Computed values

formula  system  functional  remark  result
Si3N4/Si(111)  Si atom (bonded to 1 H at 1.50 Å and 3 Si at 2.35 to 2.37 Å; 0.9 Å into the Si from the interface) in a stack  r2SCAN ΔSCF on HSE06 geometries  atoms' shifts narrowly missed their lab check; one small model of the interface; the frozen core made Si's shifts 12% too large in test molecules  core-level Si 2p binding-energy shift (relative to the mean line inside the Si) 0.17 eV
elementary step CH2CH(CH2)O* + O* → CH2CH(CH)O* + OH* on Ir(211)  -  harmonic transition-state theory on RPBE//rev-vdW-DF2  -  log10 of the forward rate constant in s⁻¹ (200 °C, per site at unit coverages) -6.4; log10 of the forward rate constant in s⁻¹ (300 °C, per site at unit coverages) -3.0; log10 of the forward rate constant in s⁻¹ (400 °C, per site at unit coverages) -0.6; log10 of the backward rate constant in s⁻¹ (300 °C, per site at unit coverages) 0.6